First-principles data

Q: What does r2SCAN meta-GGA give for orthorhombic HfIrCu in No. 63 (-0.75% biaxial strain in the (010) plane)?
A: The longest distance from Hf to its first shell of neighbours is 3.332 Å and the strain normal to the (010) plane is 0.876 %.

Q: What does r2SCAN meta-GGA give for orthorhombic ordered Hf0.5Zr0.5O2 in No. 65 (at 9 GPa)?
A: The longest distance from Hf to its first shell of neighbours is 2.068 Å and the change in volume is -3.693 %.

Task: estimate the r2SCAN meta-GGA result for Hf2AlSi2 in Immm (-0.8% biaxial strain in the (010) plane).
Answer: longest distance from Hf to its first shell of neighbours 3.446 Å and strain normal to the (010) plane 0.804 %

Q: What does HSE06 hybrid DFT give for monoclinic K2PbHfTe4 in No. 10 (at 1 GPa)?
A: The longest distance from Hf to its first shell of neighbours is 2.952 Å and the change in volume is -3.227 %.

Task: estimate the r2SCAN meta-GGA result for monoclinic ScHfZr3 in No. 8 (+2.4% biaxial strain in the (001) plane).
Answer: longest distance from Hf to its first shell of neighbours 3.270 Å and strain normal to the (001) plane -2.425 %

Task: estimate the HSE06 hybrid DFT result for monoclinic Na2CaHfTe4 in No. 10 (at 8 GPa).
Answer: longest distance from Hf to its first shell of neighbours 2.870 Å and change in volume -16.19 %

Task: estimate the r2SCAN meta-GGA result for o-hafnia in No. 29 (at 5 GPa).
Answer: longest distance from Hf to its first shell of neighbours 2.202 Å and change in volume -2.022 %